Computed values

- amorphous indium zinc oxide with an atomic In:Zn ratio of 2:1, O atom (bonded to 4 In at 2.15 to 2.21 Å), pristine, quenched model 2: LAK on r²SCAN geometries (remark: such values missed their lab check; a learned potential made the glass) ¹⁷O quadrupole coupling C_Q (eQV_zz/h) 1.90 MHz
- a free-standing (011) film of 8 cation layers cut from polar orthorhombic (Pca21) ZrO2, polar axis c, with 1 × (3 O replaced by 2 N) on each face per 38 Å² cell: LDA on r²SCAN+rVV10 geometries (remark: not checked against measurements) polymorph energy of the bulk from which the slab was cut, measured from the monoclinic (P21/c) bulk 40.1 meV per cation
- single Ru adatom at a B step (with a triangular microfacet) of Ru(0001), with Cu in every third edge site: transition-state theory on r²SCAN+rVV10 with PBEsol's prefactor (remark: this method missed its lab check on barriers; the program warned about an electronic state; functionals disagree on its spin; the slab's magnetism may be an artefact; the added element's arrangement is assumed) rate constant k(25 °C) per path for descent of the step by hopping 0.12 s⁻¹, rate constant k(100 °C) per path for descent of the step by hopping 57 s⁻¹, rate constant k(250 °C) per path for descent of the step by hopping 66000 s⁻¹, rate constant k(400 °C) per path for descent of the step by hopping 3.3e+06 s⁻¹
- gas-phase dissociative electron attachment e⁻ + GaH(OiPr) → GaH + OiPr⁻: ωB97M-V//ωB97X-D3(BJ) (remark: not checked against measurements) thermodynamic threshold (T = 0 K) 0.56 eV
- [Ca(H3SiO4)(H2O)6]+ in aqueous media, pentagonal bipyramidal, singlet, ligand bound by 1 O, protonated at O ×3; ligand, in any protonation state: silicate: B3LYP-D4/C-PCM with no outer waters O–H bond length for the most positively charged H 0.969 Å, zero-point vibrational energy (ZPVE) 499.8 kJ/mol, calcium coordination number (CN) 7
- reaction MoCp2* → Mo(cyclo[CCHCHCHCH])(Cp)* + H* on Mo(110): rev-vdW-DF2 (remark: this method missed its lab check) activation energy from the adsorbed reactant 0.83 eV
- amorphous Si3N4 film surface with NH2 and NH site densities of 4.3 and 4.3 nm⁻², respectively, reaction [C5H7O2]* + Ru(EtCp)2 → EtCp* + [C5H7O2]Ru(EtCp) (Ru(EtCp)2 = bis(ethylcyclopentadienyl)ruthenium) at a full inhibitor layer of acetylacetone (enol) (bound by Hacac + NH2* → C5H7O2* + NH3; 3.4 per nm²), surface cell area 1.16 nm², p = 10 Pa: transition-state theory on r²SCAN+rVV10 (remark: not checked against measurements; from a constrained structure, not a true saddle; its edge-sharing tetrahedra may be unusually reactive; one patch of a glass that a learned potential made; the final products' energy is unknown; the slab has a lower form; with estimated vibrations) log10 of the net rate per site in s⁻¹ at 150 °C, ignoring competing reactions -84.6, log10 of the net rate per site in s⁻¹ at 250 °C, ignoring competing reactions -68.7, log10 of the net rate per site in s⁻¹ at 350 °C, ignoring competing reactions -57.9
- charge-compensated Y/Ge co-doped polar orthorhombic Hf0.5Zr0.5O2 (Pca2_1) with Y on 6.25% and Ge on 3.12% of cation sites and vacancies on 1.56% of O sites, fully relaxed (zero stress), one Zr15Hf14Y2GeO63 SQS realization, single ferroelectric domain, Voigt axes 1 ∥ long lattice vector and 3 ∥ P counted from fluorite: DFT-LDA (remark: not checked against measurements) C44 74 GPa, C55 73 GPa, C66 116 GPa